- polar orthorhombic (Pca21) Hf₀.₅Zr₀.₅O₂ with Ga on 6.25% of the cation sites and compensating vacancies on 1.56% of the O sites, (111) film at -1% biaxial strain, one quasi-random Hf15Zr15Ga2O63 cell: PBEsol (remark: not checked against measurements) mean static k value at fixed strain 26.8, out-of-plane static dielectric constant at fixed strain 28.8, average ion-clamped dielectric constant ε_∞ 5.27, static dielectric constant along the long a axis at fixed strain 21.1, constant-strain static dielectric constant, b-axis component 26.8, static dielectric constant along the polar c axis at fixed strain 32.5
- TiO₂ in the rutile structure with Lu on 1 of the Ti sites and H on 1 of the interstitial sites in 8 formula units, lowest arrangement found, stress-free, space group P1, the ideal rutile cell's axes a ≤ b, single domain at 0 K and fixed strain: r²SCAN+rVV10 with PBEsol's Born charges and ε∞ (remark: this method missed its lab check; undoped rutile TiO2 comes out much too soft) average total (electronic + ionic) dielectric constant 74.2, static relative permittivity along the a axis 70.9, static relative permittivity along the b axis 72.8, c-axis static dielectric constant 79.0
- charge-compensated Y-doped tetragonal ZrO₂ (P42/nmc) with Y on 6.25% of cation sites and vacancies on 1.56% of O sites, clamped to the polar phase's (111) plane at +3% biaxial strain, in its own lowest orientation, one quasi-random Zr30Y2O63 cell: r2SCAN (remark: the same calculation in r2SCAN+rVV10 missed its lab check; the tetragonal cell is distorted, and is tetragonal only on average) mean static k value at fixed strain 31.4, out-of-plane static dielectric constant (constant strain, fourfold axis ~55° from the surface normal) 27.0, minimum principal static dielectric constant (clamped, constant strain) 19.8, intermediate principal static dielectric constant at constant strain 32.0, largest principal static dielectric constant at fixed strain 42.5
- Sm-substituted m-phase HfO₂ (P21/c) with a Sm cation fraction of 18.8% and a compensating O-vacancy fraction of 4.69%, stress-free, one quasi-random Hf26Sm6O61 cell: r2SCAN mean static k value at fixed strain 17.8, minimum principal static dielectric constant (clamped, constant strain) 15.7, intermediate principal static dielectric constant at constant strain 18.4, largest principal static dielectric constant at fixed strain 19.3
- monoclinic (P21/c) ZrO2 with Y on 6.25% of the cation sites, Gd on 6.25% of the cation sites and compensating vacancies on 3.12% of the O sites, stress-free, one quasi-random Zr28Y2Gd2O62 cell: HSE06 mean static k value at fixed strain 19.2, minimum principal static dielectric constant (clamped, constant strain) 16.8, intermediate principal static dielectric constant at constant strain 19.6, largest principal static dielectric constant at fixed strain 21.2
- charge-compensated Be-doped tetragonal ZrO₂ (P42/nmc) with Be on 9.38% of cation sites and vacancies on 4.69% of O sites, stress-free, one quasi-random Zr29Be3O61 cell: LDA (remark: the same calculation in r2SCAN+rVV10 missed its lab check; the tetragonal cell is distorted, and is tetragonal only on average) mean static k value at fixed strain 25.4, minimum principal static dielectric constant (clamped, constant strain) 24.4, intermediate principal static dielectric constant at constant strain 25.1, largest principal static dielectric constant at fixed strain 26.8
- tetragonal (P42/nmc) Hf0.5Zr0.5O2 with Ni on 9.38% of the cation sites and compensating vacancies on 4.69% of the O sites, stress-free, one quasi-random Zr15Hf14Ni3O61 cell: LDA (remark: the same calculation in r2SCAN+rVV10 missed its lab check; the tetragonal cell is distorted, and is tetragonal only on average) mean static k value at fixed strain 29.4, minimum principal static dielectric constant (clamped, constant strain) 21.1, intermediate principal static dielectric constant at constant strain 30.9, largest principal static dielectric constant at fixed strain 36.1
- P42/nmc ZrO₂ containing 3.12% uncompensated V_O per O site, clamped to the polar phase's (111) plane at +2% biaxial strain, in its own lowest orientation, Zr32O62 cell: PBEsol (remark: the same calculation in r2SCAN+rVV10 missed its lab check; the tetragonal cell is distorted, and is tetragonal only on average; functionals disagree widely; the atoms moved further after the cell was relaxed, which leaves some stress) mean static k value at fixed strain 41.2, out-of-plane static dielectric constant (constant strain, fourfold axis ~55° from the surface normal) 30.8, minimum principal static dielectric constant (clamped, constant strain) 20.0, intermediate principal static dielectric constant at constant strain 38.3, largest principal static dielectric constant at fixed strain 65.3
- TiO₂ (anatase, 8 f.u.) with La on 2 of the Ti sites and Cl on 2 of the O sites, lowest arrangement found, stress-free, space group P-1, the ideal anatase cell's axes a ≤ b, single domain at 0 K and fixed strain: LDA (remark: the same calculation in r2SCAN+rVV10 missed its lab check; the anatase cell is probably only metastable; the anatase cell is partly reconstructed) average total (electronic + ionic) dielectric constant 17.3, static relative permittivity along the a axis 15.1, static relative permittivity along the b axis 20.7, c-axis static dielectric constant 16.1
- monoclinic ZrO₂, space group P21/c, with Al on 3.12% and Ta on 3.12% of cation sites, stress-free, one quasi-random Zr30AlTaO64 cell: PBEsol mean static k value at fixed strain 20.8, minimum principal static dielectric constant (clamped, constant strain) 17.1, intermediate principal static dielectric constant at constant strain 21.7, largest principal static dielectric constant at fixed strain 23.6
- t-phase ZrO₂ (space group P42/nmc) with 3.12 cation% Ba and 6.25 cation% Nb, stress-free, one quasi-random Zr29Nb2BaO64 cell: LDA (remark: the same calculation in r2SCAN+rVV10 missed its lab check; the cell is held, and may deform if free) mean static k value at fixed strain 40.5, minimum principal static dielectric constant (clamped, constant strain) 23.0, intermediate principal static dielectric constant at constant strain 46.9, largest principal static dielectric constant at fixed strain 51.5
- tetragonal (P42/nmc) Hf0.5Zr0.5O2 with La on 6.25% of the cation sites and compensating vacancies on 1.56% of the O sites, clamped to the polar phase's (111) plane at -1% biaxial strain, in its own lowest orientation, one quasi-random Hf15Zr15La2O63 cell: r2SCAN (remark: the same calculation in r2SCAN+rVV10 missed its lab check; the tetragonal cell is distorted, and is tetragonal only on average) mean static k value at fixed strain 38.3, out-of-plane static dielectric constant (constant strain, fourfold axis ~55° from the surface normal) 33.8, minimum principal static dielectric constant (clamped, constant strain) 21.3, intermediate principal static dielectric constant at constant strain 39.0, largest principal static dielectric constant at fixed strain 54.6
- P42/nmc ZrO₂ containing 1.56% uncompensated V_O per O site, clamped to the polar phase's (001) plane at +2% biaxial strain, in its own lowest orientation, Zr32O63 cell: r²SCAN+rVV10 (remark: this method missed its lab check; the tetragonal cell is distorted, and is tetragonal only on average) mean static k value at fixed strain 18.6, out-of-plane static permittivity at fixed strain, fourfold axis in plane 20.4, minimum principal static dielectric constant (clamped, constant strain) 14.6, intermediate principal static dielectric constant at constant strain 20.1, largest principal static dielectric constant at fixed strain 21.0
- polar orthorhombic (Pca21) HfO2 with Sc on 6.25% of the cation sites and compensating vacancies on 1.56% of the O sites, stress-free, one quasi-random Hf30Sc2O63 cell: r2SCAN mean static k value at fixed strain 21.4, static dielectric constant along the long a axis at fixed strain 19.0, constant-strain static dielectric constant, b-axis component 22.9, static dielectric constant along the polar c axis at fixed strain 22.4
- monoclinic (P21/c) ZrO2 with Al on 6.25% of the cation sites and compensating vacancies on 1.56% of the O sites, clamped to the polar phase's (001) plane at -3% biaxial strain, in its own lowest orientation, one quasi-random Zr30Al2O63 cell: PBEsol (remark: not checked against measurements) mean static k value at fixed strain 19.5, strain-clamped static relative permittivity normal to the film, longest cell axis out of plane and unique twofold axis in plane 16.5, average ion-clamped dielectric constant ε_∞ 5.23, minimum principal static dielectric constant (clamped, constant strain) 16.1, intermediate principal static dielectric constant at constant strain 20.2, largest principal static dielectric constant at fixed strain 22.1
- tetragonal (P42/nmc) ZrO2 with Sr on 3.12% of the cation sites and compensating vacancies on 1.56% of the O sites, clamped to the polar phase's (001) plane at 0% biaxial strain, in its own lowest orientation, one quasi-random Zr31SrO63 cell: LDA (remark: the same calculation in r2SCAN+rVV10 missed its lab check; functionals disagree widely) mean static k value at fixed strain 46.5, out-of-plane static permittivity at fixed strain, fourfold axis in plane 59.3, minimum principal static dielectric constant (clamped, constant strain) 21.7, intermediate principal static dielectric constant at constant strain 52.5, largest principal static dielectric constant at fixed strain 65.4
- monoclinic (P21/c) Hf0.5Zr0.5O2 with Dy on 18.8% of the cation sites and compensating vacancies on 4.69% of the O sites, stress-free, one quasi-random Hf13Zr13Dy6O61 cell: r²SCAN+rVV10 mean static k value at fixed strain 17.7, minimum principal static dielectric constant (clamped, constant strain) 15.7, intermediate principal static dielectric constant at constant strain 18.3, largest principal static dielectric constant at fixed strain 19.2
- polar orthorhombic (Pca21) ZrO2 with Al on 6.25% of the cation sites, Ge on 3.12% of the cation sites and compensating vacancies on 1.56% of the O sites, stress-free, one quasi-random Zr29Al2GeO63 cell: LDA (remark: the polar phase is strongly distorted) mean static k value at fixed strain 32.1, static dielectric constant along the long a axis at fixed strain 20.6, constant-strain static dielectric constant, b-axis component 28.7, static dielectric constant along the polar c axis at fixed strain 47.0
- charge-compensated La-doped tetragonal ZrO₂ (P42/nmc) with La on 6.25% of cation sites and vacancies on 1.56% of O sites, clamped to the polar phase's (111) plane at +3% biaxial strain, in its own lowest orientation, one quasi-random Zr30La2O63 cell: r2SCAN (remark: the same calculation in r2SCAN+rVV10 missed its lab check; the tetragonal cell is distorted, and is tetragonal only on average; linear only in small fields) mean static k value at fixed strain 46.1, out-of-plane static dielectric constant (constant strain, fourfold axis ~55° from the surface normal) 25.6, minimum principal static dielectric constant (clamped, constant strain) 20.9, intermediate principal static dielectric constant at constant strain 28.7, largest principal static dielectric constant at fixed strain 88.7
- cation-codoped polar orthorhombic HfO₂ containing Sc (12.5% of cation sites) and Ta (12.5% of cation sites), stress-free, one quasi-random Hf24Sc4Ta4O64 cell: HSE06 mean static k value at fixed strain 22.1, static dielectric constant along the long a axis at fixed strain 19.4, constant-strain static dielectric constant, b-axis component 23.9, static dielectric constant along the polar c axis at fixed strain 22.8
- RP-phase Sr₄Ti₃O₁₀ co-doped with 1 Al and 1 Nb at the Ti site per 2 f.u., lowest arrangement found, stress-free, space group C2/m, the ideal Ruddlesden-Popper cell's axes a ≤ b, single domain at 0 K and fixed strain: LDA (remark: the same calculation in r2SCAN+rVV10 missed its lab check; its symmetry isn't settled) average total (electronic + ionic) dielectric constant 57.5, static relative permittivity along the a axis 73.2, static relative permittivity along the b axis 73.5, c-axis static dielectric constant 25.7
- perovskite BaTiO3 with 4 Hf for Ti in 8 formula units, one quasi-random cell, stress-free, space group Cc, pseudocubic axes a ≤ b ≤ c, single domain at 0 K and fixed strain: LDA (remark: the same calculation in r2SCAN+rVV10 missed its lab check; the cell is polar, so this may be a frozen ferroelectric's response) average total (electronic + ionic) dielectric constant 58.0, static relative permittivity along the a axis 54.8, static relative permittivity along the b axis 59.6, c-axis static dielectric constant 59.6
- tetragonal (P42/nmc) ZrO2 with Y on 3.12% of the cation sites, Sc on 3.12% of the cation sites and compensating vacancies on 1.56% of the O sites, stress-free, one quasi-random Zr30YScO63 cell: r2SCAN (remark: the same calculation in r2SCAN+rVV10 missed its lab check) mean static k value at fixed strain 51.1, minimum principal static dielectric constant (clamped, constant strain) 19.5, intermediate principal static dielectric constant at constant strain 63.3, largest principal static dielectric constant at fixed strain 70.7
- tetragonal (P42/nmc) ZrO2 with Ga on 12.5% of the cation sites and compensating vacancies on 3.12% of the O sites, clamped to the polar phase's (001) plane at -2% biaxial strain, in its own lowest orientation, one quasi-random Zr28Ga4O62 cell: PBEsol (remark: the same calculation in r2SCAN+rVV10 missed its lab check; the tetragonal cell is distorted, and is tetragonal only on average) mean static k value at fixed strain 30.1, out-of-plane static permittivity at constant strain, with the four-fold axis perpendicular to the film 25.9, minimum principal static dielectric constant (clamped, constant strain) 25.8, intermediate principal static dielectric constant at constant strain 29.7, largest principal static dielectric constant at fixed strain 34.8